First-principles data

Q: What does rVV10 give for a substitutional N impurity at the O site (N_O) (2-fold site) in CaP2O4H4 [C2/c] (1/16 substitution)?
A: The total magnetization of the cell is 1 μB and the maximum site-projected spin moment is 0.522 μB.

Task: estimate the r2SCAN+rVV10 result for a neutral O vacancy in KMnCO3F [P-6c2] (42-atom cell) (remark: not the ground state).
Answer: total magnetization of the cell 30 μB and maximum site-projected spin moment 4.360 μB

Task: estimate the r²SCAN result for a substitutional Zr impurity at the Ta site (Zr_Ta) in Li2TaNbO6 [R3] (1/4 substitution).
Answer: total magnetization of the cell 1 μB and maximum site-projected spin moment 0.121 μB

Task: estimate the HSE06 result for a neutral La-on-Cu antisite in LaFe4Cu3O12 [Im-3] (40-atom cell) (remark: doubtful).
Answer: total magnetization of the cell 30 μB and maximum site-projected spin moment 3.880 μB

Task: estimate the SCAN+rVV10 result for a neutral vacant Al site (Va_Al) (site 3 of 4) in In2Al4N3P3 [P3m1] (48-atom supercell) (remark: doubtful).
Answer: total magnetization of the cell 0.334 μB and maximum site-projected spin moment 0.031 μB

Task: estimate the HSE06 result for a neutral Cr vacancy (site 1 of 2) in Cr4SnSe8 [R-3m] (26-atom cell).
Answer: total magnetization of the cell 17.75 μB and maximum site-projected spin moment 3.075 μB

Task: estimate the LDA+U result for a substitutional Ru impurity at the Sc site (Ru_Sc) in scheelite-type ScVO4 (1/10 substitution).
Answer: total magnetization of the cell 1 μB and maximum site-projected spin moment 0.790 μB

Q: What does r²SCAN give for a substitutional C impurity at the N site (C_N) (site 2 of 7) in YSc5AlN7 [Cm] (1/14 substitution)?
A: The total magnetization of the cell is 1 μB and the maximum site-projected spin moment is 0.465 μB.

Task: estimate the WC result for a substitutional Zn impurity at the Ga site (Zn_Ga) in Ba2InGaO5 [Ima2] (1/4 substitution) (remark: doubtful: the moment doesn't fit the electron count, so bands are partly filled on this k-mesh).
Answer: total magnetization of the cell 0.778 μB and maximum site-projected spin moment 0.148 μB

Task: estimate the BEEF-vdW result for a neutral S-on-In antisite defect (S_In) (site 8 of 8) in In8Te3Se3S2 [Pm] (32-atom supercell).
Answer: total magnetization of the cell 0.994 μB and maximum site-projected spin moment 0.315 μB

Task: estimate the r²SCAN result for a substitutional Pt impurity at the Li site (Pt_Li) in trigonal LiNbO3 (1/14 substitution).
Answer: total magnetization of the cell 1 μB and maximum site-projected spin moment 0.737 μB

Task: estimate the r²SCAN result for a substitutional Mg impurity at the Si site (Mg_Si) in Ba3SiO5 [I4/mcm] (1/4 substitution).
Answer: total magnetization of the cell 2 μB and maximum site-projected spin moment 0.274 μB

Task: estimate the r²SCAN result for a neutral vacant Cl site (Va_Cl) in rorisite (CaFCl) [P4/nmm] (48-atom supercell).
Answer: total magnetization of the cell 1 μB and maximum site-projected spin moment 0.023 μB

Task: estimate the PBEsol result for Ga substituting for Co in hcp Co [P63/mmc] (1 in 36) (remark: doubtful).
Answer: total magnetization of the cell 54.33 μB

Q: What does r²SCAN give for a substitutional N impurity at the O site (N_O) (site 4 of 4) in BaPbHf2O6 [Pmm2] (x_N = 16.7%)?
A: The total magnetization of the cell is 1 μB.

Task: estimate the r²SCAN result for a substitutional Ru impurity at the Ti site (Ru_Ti) in karrooite (MgTi2O5) [Cmcm] (1/12 substitution).
Answer: total magnetization of the cell 2 μB